Computed values

| Compound | Space group | Case | Functional | Remark | Result |
|---|---|---|---|---|---|
| titanium aluminide (TiAl) | P4/mmm, no. 123 | chlorine interstitial defect (Cl_i), under 1 bar each of HCl and H2, if no compound forms | RPBE on rescaled r2SCAN geometries | not checked against measurements; run without spin, though r2SCAN would give the crystal moments | log₁₀ solubility of Cl (Cl/host atomic ratio) at 100 °C -49.1; log₁₀ solubility of Cl (Cl/host atomic ratio) at 400 °C -29.6; log₁₀ solubility of Cl (Cl/host atomic ratio) at 800 °C -20.5 |
| ruthenium aluminide (RuAl) | Pm-3m, no. 221 | calcium diffusion via vacancies, on Ru's site, paired with a vacancy of Ru, rich limits set by the pure elements or spontaneous vacancies, ignoring other compounds | PBEsol on r2SCAN geometries | the same calculation in r2SCAN missed its lab check; an upper bound; diffusion in real samples may be far faster | Q with thermal equilibrium vacancies (Ru-rich limit) 3.73 eV; Q with thermal equilibrium vacancies (Al-rich limit) 2.48 eV |